Simulation summary

[SOGGA] CoPd₃Zn₄ intermetallic (P4/mmm): DOS within ~0.4 eV of EF = 0.443 states/eV per atom
[mBEEF] MgYAuCu intermetallic (F4̄3m), (110) surface, 9.5 Å film: DOS within ~0.2 eV of EF = 0.723 states/eV per atom
[HSEsol] cobalt nickel boride (CoNiB) (Fdd2), (010) surface, 6.9 Å film: electron work function = 5.24 eV
[HSE06] Ag2BiAlS4 (Pmn21), Pb substituting for Ag, 1 in 8: calculated largest gap near EF = 1.417 eV, calculated E_gap (HOMO-LUMO) = 0.000 eV